Relaxed structures from a DFT study of F on C's site at the Si core of the basal 90° Shockley partial in SiC (P63mc)

They can include metastable forms and reference structures, such as a clean host or a free molecule. Learned potentials proposed many of the starting structures, and made any amorphous part.

The defect in the dipole's cell (C447FSi448, charge +1), relaxed in r2SCAN:
896
Lattice="19.5304 -20.1947 -1.4829 17.7455 20.1947 1.5496 0 0 12.3107" pbc="T T T"
C 7.012 -2.979 -0.084
Si 5.335 -2.253 -0.1
C 19.108 -17.968 -0.015
Si 20.905 -17.344 -0.022
C 15.692 -15.424 0.005
C 20.986 -15.449 -0.002
Si 17.466 -14.8 0.004
Si 22.778 -14.826 0
C 17.501 -12.906 0.02
C 22.816 -12.918 0.023
Si 15.737 -12.276 0.022
Si 21.043 -12.285 0.023
Si 26.389 -12.316 0.044
C 10.428 -10.418 0.027
C 15.737 -10.396 0.036
C 21.054 -10.386 0.038
C 26.4 -10.395 0.048
Si 13.963 -9.779 0.037
Si 19.273 -9.758 0.04
Si 24.621 -9.749 0.044
C 8.648 -7.953 0.005
Si 10.42 -7.358 0.038
C 31.822 -5.322 0.038
Si 6.936 -4.853 -0.032
Si 28.232 -4.639 0.044
C 33.748 -2.816 0.015
C 28.246 -2.66 0.031
Si 31.987 -2.152 0.012
C 13.942 -7.901 0.051
C 19.253 -7.86 0.055
C 24.62 -7.825 0.054
C 29.978 -7.829 0.052
Si 15.696 -7.258 0.058
Si 21.023 -7.228 0.057
Si 26.406 -7.192 0.056
C 10.413 -5.509 0.06
C 15.645 -5.374 0.078
C 20.972 -5.333 0.07
C 26.399 -5.249 0.063
Si 12.138 -4.819 0.081
Si 17.39 -4.726 0.078
Si 22.737 -4.689 0.071
C 12.083 -2.934 0.126
C 17.274 -2.833 0.096
C 22.619 -2.792 0.087
Si 26.382 -2.406 0.085
Si 15.476 -2.218 0.112
Si 20.778 -2.18 0.089
C 15.247 -0.333 0.138
C 20.551 -0.296 0.102
Si 18.744 0.329 0.105
Si 10.319 -2.408 0.153
Si 13.419 0.279 0.189
C 9.895 -0.574 0.449
C 8.308 -0.559 1.101
Si 7.89 -2.392 1.442
C 2.933 -0.317 1.424
Si 4.76 0.293 1.372
C 4.939 2.185 1.435
Si 6.777 2.768 1.44
Si 18.251 -17.331 1.527
C 23.658 -15.469 1.535
C 18.331 -15.439 1.541
Si 14.842 -14.768 1.548
Si 20.113 -14.81 1.54
Si 7.768 -7.35 1.538
C 7.78 -5.495 1.521
C 4.439 -2.875 1.452
Si 2.716 -2.213 1.459
Si 34.682 -2.185 1.549
C 34.896 -0.292 1.53
C 29.684 -0.202 1.464
Si 36.694 0.334 1.526
Si 31.452 0.381 1.506
C 31.595 2.273 1.54
Si 33.368 2.883 1.541
C 6.82 4.678 1.494
C 12.208 9.777 1.55
Si 10.433 10.433 1.543
C 15.802 12.31 1.534
C 21.101 12.284 1.535
Si 17.587 12.933 1.531
Si 22.873 12.888 1.535
Si 12.25 12.969 1.533
C 17.648 14.825 1.513
C 22.91 14.764 1.513
Si 14.111 15.482 1.515
Si 19.439 15.453 1.506
C 19.559 17.35 1.477
Si 17.817 17.996 1.484
C 14.861 -12.889 1.561
C 20.153 -12.91 1.558
C 25.489 -12.943 1.576
Si 13.093 -12.271 1.562
Si 18.384 -12.281 1.561
Si 23.713 -12.295 1.567
C 13.088 -10.406 1.573
C 18.39 -10.391 1.576
C 23.727 -10.385 1.58
Si 11.313 -9.808 1.569
Si 16.614 -9.764 1.578
Si 21.944 -9.753 1.58
Si 27.294 -9.752 1.591
C 11.302 -7.947 1.577
C 16.589 -7.874 1.594
C 21.932 -7.844 1.593
C 27.301 -7.818 1.594
Si 13.053 -7.298 1.592
Si 18.352 -7.241 1.597
Si 23.711 -7.21 1.596
Si 29.091 -7.186 1.595
C 13.019 -5.425 1.616
C 18.296 -5.353 1.613
C 23.674 -5.299 1.605
C 29.111 -5.252 1.593
Si 9.543 -4.918 1.601
Si 14.751 -4.752 1.621
Si 20.052 -4.711 1.613
Si 25.453 -4.663 1.617
Si 30.947 -4.668 1.579
C 14.649 -2.859 1.649
C 19.931 -2.817 1.627
C 31.022 -2.769 1.563
C 25.387 -2.71 1.611
Si 18.117 -2.199 1.635
Si 23.487 -2.142 1.611
Si 29.254 -2.05 1.573
C 17.907 -0.314 1.647
C 23.221 -0.262 1.636
Si 21.386 0.351 1.642
C 10.506 2.085 1.645
C 15.929 2.204 1.637
C 21.237 2.238 1.618
C 26.442 2.346 1.624
Si 12.298 2.77 1.641
Si 17.689 2.842 1.623
Si 22.967 2.903 1.625
Si 28.176 3.025 1.563
C 12.234 4.673 1.598
C 17.609 4.729 1.598
C 22.914 4.772 1.595
C 28.177 4.867 1.564
Si 8.626 5.287 1.559
Si 14.016 5.333 1.595
Si 19.371 5.371 1.593
Si 24.665 5.423 1.585
Si 29.95 5.45 1.562
C 8.636 7.22 1.553
C 13.99 7.24 1.573
C 19.336 7.262 1.575
C 24.643 7.293 1.573
C 29.953 7.318 1.571
Si 12.204 7.863 1.566
Si 17.555 7.883 1.572
Si 22.868 7.895 1.573
Si 28.179 7.92 1.572
C 17.55 9.773 1.555
C 22.857 9.766 1.559
Si 15.777 10.408 1.55
Si 21.089 10.398 1.553
Si 26.397 10.379 1.566
C 9.558 -3.088 1.664
Si 12.864 -2.26 1.674
Si 16.093 0.311 1.667
C 12.572 -0.377 1.755
Si 10.7 0.185 1.888
Si 26.886 0.559 1.966
Si 7.491 0.207 2.749
C 5.62 -0.359 2.881
Si 6.936 -4.853 3.046
C 7.012 -2.979 2.994
Si 5.335 -2.253 2.978
Si 2.077 0.322 2.974
Si 28.944 0.576 2.991
C 7.684 2.106 2.969
C 2.243 2.215 2.994
Si 4.057 2.827 2.983
Si 5.93 5.333 3.035
C 20.292 14.808 3.049
Si 22.073 15.423 3.044
Si 16.786 15.465 3.05
C 16.904 17.362 3.029
C 19.106 -17.968 3.064
Si 20.904 -17.344 3.056
C 15.695 -15.421 3.084
C 20.985 -15.449 3.076
Si 17.467 -14.799 3.084
Si 22.777 -14.826 3.078
C 17.502 -12.905 3.098
C 22.816 -12.919 3.101
Si 15.739 -12.273 3.102
Si 21.043 -12.285 3.101
Si 26.389 -12.316 3.122
C 10.428 -10.417 3.105
C 15.737 -10.394 3.115
C 21.054 -10.387 3.115
C 26.4 -10.395 3.126
Si 13.963 -9.779 3.115
Si 19.273 -9.758 3.118
Si 24.621 -9.748 3.122
C 8.648 -7.953 3.083
C 13.941 -7.901 3.129
C 19.253 -7.86 3.132
C 24.619 -7.826 3.132
C 29.979 -7.83 3.134
Si 10.42 -7.358 3.115
Si 15.696 -7.259 3.136
Si 21.024 -7.228 3.135
Si 26.403 -7.182 3.135
C 10.413 -5.509 3.138
C 20.973 -5.333 3.147
C 26.391 -5.25 3.143
C 31.823 -5.322 3.12
Si 22.74 -4.687 3.15
Si 28.194 -4.578 3.125
C 33.75 -2.815 3.094
C 28.186 -2.597 3.107
Si 31.99 -2.15 3.094
C 32.267 -0.265 3.055
Si 34.056 0.35 3.068
C 34.213 2.241 3.079
C 29.047 2.43 3.091
Si 9.541 2.692 3.137
Si 30.796 2.963 3.086
C 9.526 4.627 3.116
C 14.93 4.712 3.139
C 20.269 4.743 3.134
C 25.546 4.824 3.125
C 30.825 4.83 3.097
Si 11.318 5.296 3.128
Si 16.703 5.357 3.133
Si 22.023 5.391 3.132
Si 27.3 5.468 3.107
C 11.31 7.221 3.107
C 16.669 7.254 3.113
C 21.993 7.272 3.114
C 27.294 7.325 3.11
Si 9.531 7.863 3.093
Si 14.883 7.874 3.11
Si 20.216 7.888 3.111
Si 25.519 7.911 3.111
C 9.539 9.788 3.082
C 14.883 9.773 3.092
C 20.207 9.77 3.095
C 25.51 9.771 3.104
Si 13.107 10.415 3.087
Si 18.438 10.406 3.09
Si 23.738 10.387 3.096
C 13.13 12.327 3.074
C 18.459 12.301 3.073
C 23.74 12.259 3.079
Si 14.925 12.943 3.071
Si 20.236 12.92 3.07
C 14.982 14.839 3.056
C 15.644 -5.375 3.156
Si 12.138 -4.819 3.159
Si 17.39 -4.727 3.156
C 12.083 -2.934 3.204
C 17.274 -2.834 3.173
C 22.635 -2.788 3.152
Si 10.319 -2.408 3.231
Si 15.476 -2.218 3.189
Si 20.791 -2.184 3.162
Si 26.25 -2.069 3.182
C 15.246 -0.333 3.215
C 20.567 -0.301 3.175
Si 18.754 0.327 3.179
Si 24.051 0.383 3.193
C 13.239 2.171 3.191
C 18.596 2.219 3.162
C 23.861 2.266 3.152
Si 15.01 2.82 3.172
Si 20.343 2.86 3.157
Si 25.57 2.963 3.152
C 25.834 -0.234 3.276
Si 13.419 0.279 3.267
C 9.894 -0.574 3.527
C 8.308 -0.559 4.178
Si 4.76 0.293 4.45
C 4.44 -2.875 4.529
Si 7.89 -2.392 4.519
Si 2.717 -2.213 4.537
C 2.933 -0.317 4.503
C 29.674 -0.192 4.531
C 4.939 2.185 4.513
Si 6.777 2.768 4.518
C 18.012 19.893 4.546
Si 18.249 -17.331 4.607
C 23.657 -15.469 4.613
C 18.331 -15.439 4.62
Si 14.836 -14.775 4.625
Si 20.112 -14.811 4.619
C 14.858 -12.893 4.638
C 20.153 -12.91 4.636
Si 13.092 -12.272 4.641
Si 18.384 -12.281 4.64
Si 23.713 -12.295 4.645
Si 11.313 -9.807 4.647
Si 7.768 -7.351 4.616
C 7.781 -5.495 4.599
C 31.01 -2.762 4.636
Si 34.679 -2.184 4.629
Si 29.228 -2.046 4.626
C 34.885 -0.29 4.614
Si 36.689 0.335 4.606
Si 31.448 0.389 4.586
C 31.601 2.279 4.621
Si 33.372 2.886 4.622
Si 28.176 3.03 4.632
C 6.82 4.678 4.572
C 28.18 4.874 4.639
Si 8.626 5.287 4.637
Si 29.953 5.455 4.638
C 8.636 7.22 4.631
C 29.955 7.322 4.649
Si 12.203 7.863 4.644
Si 17.555 7.883 4.649
Si 28.18 7.921 4.65
C 12.208 9.777 4.628
C 17.55 9.773 4.632
C 22.857 9.768 4.637
Si 10.433 10.434 4.622
Si 15.777 10.408 4.628
Si 21.089 10.399 4.631
Si 26.397 10.38 4.643
C 15.802 12.31 4.613
C 21.101 12.285 4.613
Si 17.587 12.933 4.609
Si 22.873 12.888 4.613
Si 12.25 12.97 4.613
C 17.648 14.825 4.592
C 22.91 14.764 4.591
Si 14.111 15.483 4.594
Si 19.439 15.453 4.584
C 19.559 17.35 4.556
Si 17.817 17.997 4.563
C 25.488 -12.943 4.654
C 13.088 -10.406 4.651
C 18.39 -10.391 4.654
C 23.726 -10.386 4.657
Si 16.614 -9.764 4.657
Si 21.943 -9.754 4.658
Si 27.293 -9.749 4.668
C 11.302 -7.946 4.655
C 16.589 -7.874 4.672
C 21.93 -7.847 4.671
C 27.299 -7.816 4.671
Si 13.053 -7.299 4.67
Si 18.352 -7.242 4.674
Si 23.707 -7.209 4.673
Si 29.085 -7.173 4.669
C 13.019 -5.425 4.694
C 18.296 -5.353 4.69
C 23.667 -5.307 4.683
C 29.099 -5.236 4.662
Si 9.543 -4.918 4.678
Si 14.751 -4.752 4.699
Si 20.053 -4.712 4.689
Si 30.936 -4.661 4.655
Si 25.447 -4.646 4.69
C 9.558 -3.088 4.742
C 14.649 -2.86 4.727
C 19.935 -2.819 4.699
C 25.355 -2.75 4.7
Si 18.12 -2.2 4.709
Si 23.489 -2.15 4.702
C 17.908 -0.315 4.718
C 23.21 -0.274 4.717
Si 16.094 0.311 4.742
Si 21.405 0.344 4.712
C 10.506 2.085 4.723
C 15.929 2.203 4.713
C 21.24 2.234 4.693
C 26.435 2.384 4.689
Si 12.298 2.77 4.718
Si 17.689 2.842 4.699
Si 22.977 2.883 4.691
C 12.233 4.673 4.676
C 17.608 4.729 4.675
C 22.916 4.763 4.669
Si 14.016 5.333 4.673
Si 19.371 5.371 4.669
Si 24.661 5.431 4.662
C 13.99 7.24 4.651
C 19.336 7.261 4.652
C 24.642 7.299 4.651
Si 22.868 7.898 4.65
Si 12.864 -2.26 4.752
C 12.572 -0.378 4.833
Si 26.636 0.537 4.876
Si 10.7 0.185 4.966
Si 7.492 0.207 5.827
C 5.621 -0.359 5.959
Si 28.815 0.552 5.995
C 7.684 2.106 6.046
C 19.104 -17.969 6.143
Si 20.903 -17.344 6.134
Si 6.936 -4.853 6.123
C 7.013 -2.98 6.072
Si 5.335 -2.253 6.056
C 32.235 -0.261 6.143
Si 2.076 0.322 6.052
C 2.242 2.214 6.072
Si 4.056 2.827 6.061
Si 5.93 5.333 6.113
Si 14.925 12.944 6.149
Si 20.236 12.92 6.148
C 14.981 14.84 6.136
C 20.292 14.808 6.127
Si 22.073 15.423 6.121
Si 16.785 15.466 6.128
C 16.902 17.364 6.108
C 15.689 -15.424 6.162
C 20.985 -15.449 6.154
Si 17.464 -14.801 6.161
Si 22.777 -14.826 6.156
C 17.5 -12.907 6.176
C 22.815 -12.919 6.179
Si 15.737 -12.276 6.179
Si 21.042 -12.286 6.179
Si 26.389 -12.315 6.199
C 10.428 -10.418 6.183
C 15.737 -10.396 6.193
C 21.053 -10.388 6.194
C 26.4 -10.394 6.203
Si 13.963 -9.779 6.193
Si 19.272 -9.759 6.196
Si 24.62 -9.748 6.2
C 8.648 -7.953 6.161
C 13.942 -7.901 6.207
C 19.251 -7.861 6.21
C 24.617 -7.828 6.209
C 29.976 -7.824 6.208
Si 10.42 -7.358 6.194
Si 15.696 -7.259 6.214
Si 21.022 -7.23 6.212
Si 26.401 -7.18 6.211
C 10.413 -5.509 6.216
C 15.645 -5.375 6.233
C 20.969 -5.336 6.225
C 26.387 -5.256 6.219
C 31.817 -5.316 6.195
Si 12.138 -4.819 6.236
Si 17.391 -4.727 6.233
Si 22.736 -4.691 6.225
Si 28.184 -4.574 6.197
C 17.276 -2.834 6.249
C 22.618 -2.796 6.236
C 33.74 -2.81 6.171
C 28.17 -2.596 6.179
Si 20.786 -2.183 6.239
Si 26.22 -2.082 6.246
Si 31.974 -2.148 6.17
C 20.554 -0.301 6.242
Si 34.039 0.351 6.152
C 18.593 2.218 6.238
C 34.21 2.241 6.16
C 23.858 2.263 6.232
C 29.008 2.397 6.158
Si 9.541 2.692 6.214
Si 15.01 2.82 6.248
Si 20.342 2.858 6.228
Si 30.771 2.945 6.16
Si 25.565 2.971 6.22
C 9.526 4.627 6.194
C 14.93 4.712 6.216
C 20.268 4.742 6.209
C 25.543 4.829 6.203
C 30.813 4.816 6.173
Si 11.318 5.297 6.206
Si 16.703 5.357 6.21
Si 22.023 5.388 6.204
Si 27.301 5.466 6.184
C 11.31 7.221 6.185
C 16.669 7.254 6.191
C 21.993 7.271 6.19
C 27.294 7.325 6.188
Si 9.53 7.864 6.171
Si 14.883 7.874 6.187
Si 20.216 7.888 6.188
Si 25.519 7.914 6.188
C 9.538 9.789 6.16
C 14.883 9.773 6.17
C 20.207 9.77 6.172
C 25.511 9.772 6.182
Si 13.107 10.415 6.165
Si 18.438 10.406 6.168
Si 23.738 10.388 6.174
C 13.13 12.328 6.153
C 18.459 12.301 6.15
C 23.74 12.26 6.157
C 12.083 -2.934 6.281
Si 10.319 -2.408 6.309
Si 15.477 -2.218 6.266
C 15.246 -0.333 6.29
C 25.793 -0.236 6.343
Si 13.419 0.279 6.343
Si 18.75 0.327 6.251
Si 24.009 0.372 6.278
C 13.239 2.171 6.268
C 9.895 -0.574 6.605
C 8.309 -0.559 7.256
Si 4.761 0.293 7.527
C 4.44 -2.875 7.607
Si 7.891 -2.392 7.597
Si 2.717 -2.213 7.614
C 2.934 -0.317 7.579
C 29.557 -0.175 7.613
C 4.939 2.185 7.591
Si 6.777 2.768 7.595
C 6.82 4.677 7.65
C 19.558 17.35 7.634
Si 17.816 17.997 7.641
C 18.01 19.893 7.624
Si 18.245 -17.332 7.684
C 23.658 -15.469 7.691
C 18.328 -15.44 7.697
Si 14.834 -14.777 7.704
Si 20.111 -14.811 7.696
C 14.857 -12.895 7.716
C 20.152 -12.911 7.714
C 25.489 -12.944 7.731
Si 13.091 -12.274 7.718
Si 18.383 -12.282 7.718
Si 23.713 -12.295 7.722
C 13.088 -10.408 7.729
C 18.389 -10.392 7.732
C 23.726 -10.386 7.735
Si 11.313 -9.808 7.725
Si 16.613 -9.765 7.735
Si 21.942 -9.754 7.735
Si 27.293 -9.749 7.745
C 11.302 -7.947 7.733
C 16.589 -7.875 7.75
C 21.929 -7.848 7.748
C 27.299 -7.817 7.748
Si 7.768 -7.351 7.693
Si 13.054 -7.299 7.748
Si 23.706 -7.211 7.749
Si 29.084 -7.173 7.745
C 7.781 -5.495 7.677
C 29.095 -5.233 7.738
Si 30.929 -4.656 7.73
C 30.993 -2.752 7.713
Si 34.675 -2.184 7.704
Si 29.199 -2.041 7.698
C 34.88 -0.29 7.689
Si 36.686 0.335 7.683
Si 31.387 0.394 7.666
C 31.584 2.277 7.697
Si 33.361 2.882 7.699
Si 28.171 3.01 7.712
C 22.913 4.767 7.745
C 28.176 4.86 7.717
Si 8.626 5.287 7.715
Si 19.371 5.371 7.745
Si 24.657 5.436 7.736
Si 29.948 5.448 7.716
C 8.636 7.22 7.708
C 13.99 7.241 7.729
C 19.336 7.262 7.729
C 24.64 7.302 7.729
C 29.953 7.317 7.727
Si 12.203 7.864 7.722
Si 17.555 7.883 7.727
Si 22.866 7.899 7.726
Si 28.18 7.92 7.727
C 12.207 9.778 7.705
C 17.55 9.773 7.71
C 22.856 9.768 7.714
Si 10.432 10.437 7.698
Si 15.777 10.408 7.706
Si 21.089 10.4 7.708
Si 26.397 10.379 7.721
C 15.803 12.31 7.69
C 21.101 12.285 7.69
Si 17.588 12.933 7.686
Si 22.873 12.888 7.691
Si 12.247 12.974 7.689
C 17.648 14.825 7.669
C 22.91 14.764 7.669
Si 14.106 15.486 7.671
Si 19.439 15.453 7.662
Si 18.351 -7.242 7.752
C 13.019 -5.425 7.771
C 18.296 -5.353 7.768
C 23.664 -5.309 7.761
Si 9.543 -4.918 7.756
Si 14.751 -4.752 7.777
Si 20.052 -4.712 7.767
Si 25.443 -4.651 7.758
C 9.558 -3.088 7.819
C 14.65 -2.859 7.804
C 19.933 -2.818 7.78
C 25.342 -2.755 7.781
Si 12.865 -2.26 7.829
Si 18.119 -2.199 7.788
Si 23.473 -2.15 7.777
C 17.904 -0.314 7.794
C 23.159 -0.276 7.796
Si 16.092 0.311 7.818
Si 21.376 0.344 7.781
C 10.506 2.085 7.8
C 15.928 2.204 7.79
C 21.231 2.235 7.769
C 26.422 2.381 7.763
Si 12.298 2.77 7.796
Si 17.687 2.842 7.774
Si 22.967 2.888 7.76
C 12.234 4.673 7.754
C 17.608 4.729 7.752
Si 14.016 5.333 7.75
C 12.573 -0.377 7.91
Si 26.536 0.533 7.906
Si 10.701 0.185 8.043
Si 7.492 0.207 8.904
C 5.621 -0.359 9.037
C 7.013 -2.98 9.149
Si 5.335 -2.253 9.133
Si 2.077 0.322 9.128
C 7.684 2.106 9.124
C 2.243 2.214 9.149
Si 4.057 2.827 9.138
C 19.106 -17.969 9.217
Si 20.904 -17.344 9.21
C 15.687 -15.427 9.24
C 20.985 -15.449 9.231
Si 17.463 -14.802 9.24
Si 22.777 -14.826 9.233
C 8.648 -7.954 9.238
Si 6.936 -4.853 9.201
C 33.739 -2.81 9.246
Si 31.973 -2.149 9.242
C 32.214 -0.262 9.211
Si 34.028 0.351 9.223
Si 28.807 0.555 9.197
C 34.202 2.239 9.237
C 29.014 2.405 9.245
Si 30.772 2.944 9.242
Si 5.93 5.333 9.19
Si 9.53 7.864 9.247
C 9.537 9.788 9.236
C 14.883 9.773 9.247
Si 13.107 10.415 9.242
Si 18.438 10.406 9.246
C 13.13 12.328 9.228
C 18.459 12.301 9.228
C 23.74 12.259 9.234
Si 14.924 12.945 9.226
Si 20.236 12.92 9.225
C 14.981 14.841 9.211
C 20.292 14.808 9.205
Si 22.073 15.423 9.199
Si 16.784 15.466 9.205
C 16.899 17.364 9.185
C 17.499 -12.908 9.254
C 22.816 -12.919 9.256
Si 15.735 -12.278 9.258
Si 21.042 -12.285 9.256
Si 26.389 -12.316 9.277
C 10.428 -10.42 9.261
C 15.736 -10.398 9.271
C 21.054 -10.388 9.271
C 26.4 -10.395 9.281
Si 13.963 -9.78 9.27
Si 19.273 -9.759 9.274
Si 24.62 -9.749 9.277
C 13.942 -7.901 9.285
C 19.252 -7.86 9.288
C 24.618 -7.827 9.287
C 29.978 -7.829 9.281
Si 10.42 -7.358 9.271
Si 15.696 -7.259 9.291
Si 21.022 -7.229 9.289
Si 26.402 -7.184 9.287
C 10.413 -5.509 9.293
C 15.645 -5.374 9.311
C 20.971 -5.333 9.304
C 26.387 -5.254 9.294
C 31.819 -5.319 9.267
Si 12.138 -4.819 9.314
Si 17.39 -4.726 9.311
Si 22.737 -4.689 9.301
Si 28.185 -4.577 9.274
C 17.275 -2.833 9.328
C 22.625 -2.791 9.324
C 28.167 -2.59 9.264
Si 15.476 -2.217 9.344
Si 20.781 -2.181 9.32
Si 26.217 -2.074 9.303
C 20.537 -0.3 9.32
Si 18.739 0.328 9.33
Si 23.956 0.385 9.335
C 13.239 2.171 9.346
C 18.589 2.219 9.316
C 23.84 2.272 9.305
Si 9.542 2.692 9.292
Si 15.01 2.82 9.326
Si 20.336 2.862 9.302
Si 25.546 2.983 9.286
C 9.526 4.627 9.271
C 14.931 4.712 9.294
C 20.267 4.744 9.287
C 25.538 4.835 9.276
C 30.813 4.815 9.254
Si 11.318 5.296 9.284
Si 16.703 5.357 9.287
Si 22.02 5.394 9.279
Si 27.299 5.463 9.26
C 11.31 7.221 9.262
C 16.669 7.254 9.268
C 21.992 7.274 9.267
C 27.294 7.321 9.265
Si 14.883 7.874 9.265
Si 20.216 7.889 9.265
Si 25.519 7.91 9.267
C 20.207 9.77 9.25
C 25.511 9.77 9.261
Si 23.738 10.386 9.252
C 12.083 -2.934 9.359
Si 10.319 -2.408 9.386
C 15.247 -0.333 9.37
C 25.689 -0.246 9.366
Si 13.42 0.279 9.421
C 9.895 -0.574 9.682
C 8.309 -0.559 10.334
Si 4.761 0.293 10.604
Si 26.798 0.583 10.586
C 4.44 -2.875 10.684
Si 7.891 -2.392 10.675
Si 2.717 -2.213 10.691
C 2.934 -0.317 10.656
C 29.636 -0.201 10.748
C 4.939 2.185 10.668
Si 6.777 2.768 10.673
C 6.82 4.678 10.727
C 17.648 14.825 10.746
C 22.91 14.764 10.746
Si 14.107 15.485 10.746
Si 19.439 15.453 10.739
C 19.558 17.35 10.711
Si 17.816 17.997 10.717
C 18.011 19.892 10.698
Si 18.25 -17.332 10.76
C 23.658 -15.469 10.768
C 18.331 -15.44 10.774
Si 14.828 -14.786 10.781
Si 20.112 -14.811 10.773
C 14.853 -12.9 10.794
C 20.152 -12.91 10.792
C 25.489 -12.943 10.809
Si 13.09 -12.273 10.795
Si 18.384 -12.282 10.795
Si 23.713 -12.295 10.8
C 13.088 -10.407 10.806
C 18.39 -10.392 10.809
C 23.727 -10.386 10.813
Si 11.313 -9.808 10.802
Si 16.614 -9.764 10.811
Si 21.943 -9.753 10.813
Si 27.293 -9.752 10.822
C 11.302 -7.947 10.81
C 16.589 -7.874 10.827
C 21.932 -7.844 10.826
C 27.3 -7.819 10.825
Si 7.768 -7.351 10.771
Si 13.054 -7.299 10.825
Si 18.352 -7.241 10.829
Si 23.709 -7.211 10.827
Si 29.09 -7.187 10.818
C 7.781 -5.496 10.754
C 13.019 -5.425 10.849
C 18.296 -5.352 10.846
C 23.671 -5.3 10.84
C 29.108 -5.251 10.805
Si 9.543 -4.918 10.834
Si 20.052 -4.711 10.845
Si 25.45 -4.666 10.83
Si 30.944 -4.668 10.805
C 31.014 -2.77 10.789
Si 34.677 -2.185 10.78
Si 29.242 -2.054 10.768
C 34.884 -0.292 10.757
Si 36.688 0.334 10.755
Si 31.417 0.379 10.768
C 21.226 2.239 10.846
C 31.583 2.268 10.78
C 26.419 2.375 10.808
Si 22.955 2.909 10.828
Si 33.359 2.88 10.78
Si 28.167 3.021 10.791
C 12.234 4.673 10.831
C 17.608 4.73 10.83
C 22.91 4.776 10.822
C 28.174 4.864 10.798
Si 8.626 5.287 10.792
Si 14.016 5.333 10.828
Si 19.371 5.372 10.824
Si 24.662 5.425 10.822
Si 29.947 5.446 10.795
C 8.636 7.22 10.786
C 13.991 7.24 10.806
C 19.337 7.262 10.807
C 24.643 7.294 10.811
C 29.952 7.315 10.805
Si 12.204 7.863 10.799
Si 17.555 7.883 10.804
Si 22.868 7.896 10.806
Si 28.179 7.918 10.805
C 12.208 9.777 10.783
C 17.55 9.773 10.788
C 22.857 9.766 10.792
Si 10.433 10.434 10.774
Si 15.777 10.408 10.783
Si 21.089 10.398 10.786
Si 26.397 10.379 10.799
C 15.802 12.31 10.767
C 21.101 12.284 10.768
Si 17.587 12.933 10.764
Si 22.873 12.888 10.768
Si 12.248 12.972 10.763
Si 14.751 -4.752 10.855
C 9.558 -3.088 10.897
C 14.65 -2.859 10.882
C 19.931 -2.816 10.86
C 25.375 -2.72 10.874
Si 12.864 -2.26 10.907
Si 18.116 -2.198 10.867
Si 23.467 -2.141 10.869
C 17.905 -0.313 10.878
C 23.137 -0.267 10.871
Si 16.092 0.311 10.899
Si 21.347 0.349 10.856
C 10.506 2.085 10.878
C 15.928 2.204 10.87
Si 12.298 2.77 10.873
Si 17.687 2.842 10.854
C 12.573 -0.377 10.988
Si 10.701 0.185 11.121
Si 7.491 0.207 11.982
C 5.62 -0.359 12.114
Si 2.077 0.322 12.205
C 7.684 2.106 12.202
C 2.243 2.214 12.226
Si 4.057 2.827 12.216
C 32.271 -0.269 12.289
F 25.405 -0.065 12.305
Si 34.056 0.347 12.301
Si 28.737 0.475 12.276
C 34.212 2.239 12.312
C 28.968 2.35 12.324
Si 30.75 2.916 12.319
C 9.526 4.627 12.349
C 30.8 4.797 12.331
Si 5.93 5.332 12.268
Si 27.298 5.461 12.341
C 11.31 7.22 12.34
C 16.669 7.254 12.346
C 21.992 7.272 12.347
C 27.291 7.32 12.343
Si 9.531 7.863 12.325
Si 14.883 7.874 12.343
Si 20.216 7.888 12.344
Si 25.519 7.912 12.345
C 9.538 9.788 12.314
C 14.883 9.773 12.325
C 20.207 9.77 12.328
C 25.511 9.771 12.338
Si 13.107 10.415 12.319
Si 18.438 10.406 12.323
Si 23.738 10.386 12.329
C 13.13 12.327 12.305
C 18.459 12.301 12.305
C 23.74 12.258 12.312
Si 14.924 12.944 12.303
Si 20.236 12.919 12.303
C 14.981 14.84 12.287
C 20.292 14.808 12.282
Si 22.073 15.423 12.277
Si 16.785 15.466 12.282
C 16.9 17.363 12.261
Si 23.822 0.472 12.387
C 13.239 2.171 12.424
C 18.592 2.22 12.396
C 23.831 2.298 12.379
Si 9.541 2.692 12.37
Si 15.01 2.82 12.405
Si 20.338 2.862 12.387
Si 25.582 2.924 12.38
C 14.931 4.712 12.372
C 20.268 4.744 12.367
C 25.548 4.796 12.36
Si 11.318 5.296 12.361
Si 16.703 5.357 12.366
Si 22.021 5.392 12.363
C 18.011 19.892 13.775
